SnZn6Ag6 in C2/m, no. 12, neutral boron in an interstitial position (B_i), 26-atom host supercell / r²SCAN / largest displacement magnitude among host-lattice atoms 0.623 Å
Tl3La5 in C2/c, no. 15, neutral thallium self-interstitial (Tl_i), 32-atom host supercell / GGA-PBEsol / largest displacement magnitude among host-lattice atoms 1.157 Å